DFT results

compound; case; method; remark; log10 of the relative uptake rate on W(110) versus SiO2 at 150 °C; log10 of the relative uptake rate on W(110) versus SiO2 at 250 °C
clean W(110) vs. amorphous SiO2 with 4.1 OH/nm²; "initial uptake of tetrakis(dimethylamido)zirconium after the inhibitor (dimethylamino)trimethylsilane (100 Pa; a layer with a one-molecule gap in each cell wherever it stays), precursor at 10 Pa"; transition-state theory on optB88-vdW//r²SCAN+rVV10 (no better than guessing on published processes); "r2SCAN+rVV10 missed its lab check on sticking probabilities; first steps on ideal surfaces, not a film's selectivity; one patch of a glass that a learned potential made; the slab has a lower form; this approach missed its lab check on selectivity; uptake on SiO2 is rough"; 1.4; 2.9